Calculated properties

bare CoSi2(111), ending in a Si-Co-Si trilayer, Cl atom (bonded to Si and Co of the surface) of adsorbed atomic Cl, coverage 0.91 per nm² by r2SCAN on r2SCAN+rVV10 geometries -> Bader charge of Cl (ground state) -0.66 e, Bader charge of Cl (with the core hole, counting its charge) -0.09 e, adsorbate's gain of Bader electrons with the core hole (which overstates the charge transfer) 0.43
Ir(111) with a quarter monolayer of O adsorbed at fcc hollows in a (2×2) pattern, Cl atom (in Cl3Si; bonded to Si; one of 2 alike) of reacted SiCl4 (split into Cl3Si (on Ir and O) and Cl (on Ir)), areal coverage of 0.98 per square nanometer by r2SCAN on r2SCAN+rVV10 geometries (remark: other products may be lower) -> Bader charge of Cl (ground state) -0.73 e, Bader charge of Cl (with the core hole, counting its charge) -0.01 e, adsorbate's gain of Bader electrons with the core hole (which overstates the charge transfer) 0.41
O(2×2)/Ru(0001) surface with hcp-site O at 1/4 ML coverage, Cl atom (bonded to Si) of intact adsorbed SiH2Cl2, areal coverage of 0.99 per square nanometer by r2SCAN on r2SCAN+rVV10 geometries (remark: at best metastable, as a reacted form is lower; the hole is probably overscreened in this small cell; a charge-transfer final state, so the main line may lie higher) -> Bader charge of Cl (with the core hole, counting its charge) -0.08 e, adsorbate's gain of Bader electrons with the core hole (which overstates the charge transfer) 0.53
(0001) face of beta-Si3N4 bearing 6.0 NH2 and 6.0 NH species per square nanometre, Cl atom (bonded to Ge; Cl-Ge 2.37 Å; one of 2 alike) of intact adsorbed GeCl4, areal coverage of 0.67 per square nanometer by r2SCAN on r2SCAN+rVV10 geometries (remark: a bond of the surface opens) -> Bader charge of Cl (ground state) -0.65 e, Bader charge of Cl (with the core hole, counting its charge) 0.04 e, adsorbate's gain of Bader electrons with the core hole (which overstates the charge transfer) 0.16, range of the initial-state Cl 2p3/2 shifts over the like atoms (highest less lowest) 0.34 eV
hydroxylated α-Al2O3(0001) (15.3 bridging OH/nm²), Cl atom (in Cl3Hf; bonded to Hf; accepting an H bond from O; Cl-Hf 2.44 Å) of the adsorbed product of the step O-H* + HfCl4 → O-HfCl3* + HCl, areal coverage of 0.73 per square nanometer by r2SCAN on r2SCAN+rVV10 geometries (remark: the product may have lower forms) -> Bader charge of Cl (ground state) -0.69 e, Bader charge of Cl (with the core hole, counting its charge) 0.06 e, adsorbate's gain of Bader electrons with the core hole (which overstates the charge transfer) 0.19
bare RuAl(110) surface, Cl atom (bonded to Si, and to Ru of the surface) of intact adsorbed SiH3Cl, areal coverage of 1.00 per square nanometer by r2SCAN on r2SCAN+rVV10 geometries (remark: at best metastable, as a reacted form is lower) -> Bader charge of Cl (ground state) -0.75 e, Bader charge of Cl (with the core hole, counting its charge) -0.14 e, adsorbate's gain of Bader electrons with the core hole (which overstates the charge transfer) 0.42
Si(100)-(2×1) slab with one OH at the same end of every dimer in a row and one H at the opposite end, Cl atom (bonded to Zr; one of 4 alike) of intact adsorbed ZrCl4, areal coverage of 0.85 per square nanometer by r2SCAN on r2SCAN+rVV10 geometries -> Bader charge of Cl (ground state) -0.65 e, Bader charge of Cl (with the core hole, counting its charge) 0.02 e, adsorbate's gain of Bader electrons with the core hole (which overstates the charge transfer) 0.13
hydroxylated monoclinic HfO2(-111), with 2.3 terminal OH and 2.3 bridging OH per nm², Cl atom (bonded to Mo; one of 2 alike) of intact adsorbed MoOCl4, coverage 0.76 per nm² by r2SCAN on r2SCAN+rVV10 geometries (remark: partly dissociated, with a bond stretched by over 18%; a bond of the surface opens) -> Bader charge of Cl (ground state) -0.46 e, range of the initial-state Cl 2p3/2 shifts over the like atoms (highest less lowest) 0.25 eV